DFT results

According to DFT (PBEsol), Ge at the Cu/TaN coincidence phase boundary, (111) plane of Cu against the N-terminated (0001) plane of WC-type TaN (one solute per 0.66 nm² of interface, lattice-matched at 4:3 surface cells with a 30° twist, mismatch strain of -0.6% and -0.6% taken up by TaN) (remark: not checked against measurements; an idealized interface, with no sites tried inside the TaN) has a solute binding energy at the most stable site relative to a substitutional site in bulk Cu, negative if bound of -0.05 eV.
According to r2SCAN meta-GGA, zirconium at the coincidence-lattice interface of copper (111) with the aluminum-terminated (0001) face of α-phase Al2O3 (most stable interstitial site, one solute atom per 0.72 nm², matched at 13:4 surface cells, rotated by 13.9°, Al2O3 strained by -4.2% and -4.2%) (remark: not checked against measurements; an idealized interface, with no sites tried inside the Al2O3; the cell's two interfaces act on each other across the thin layer) has an energy change on moving the solute from a substitutional site in bulk Cu to the segregation site of -1.36 eV.
At the r2SCAN meta-GGA level, Zr at a Σ = 13 (510)[001] symmetric tilt GB in face-centred cubic Cu (0.98 nm² per solute atom) (remark: this method missed its lab check) shows a solute binding energy at the most stable site relative to a substitutional site in bulk Cu, negative if bound of -1.86 eV.
According to r2SCAN meta-GGA, F at the coincidence interface of Cu(111) with O-terminated α-quartz SiO2(0001) (substituting for Cu 0.2 Å from the interface plane, one solute atom per 0.66 nm², matched at 4:1 surface cells, rotated by 0°, SiO2 strained by 2.8% and 2.8%) (remark: not checked against measurements; an idealized interface, with no sites tried inside the SiO2; the solute relaxes over 1 Å off that site) has an energy change on moving the solute from a substitutional site in bulk Cu to the segregation site of -1.87 eV.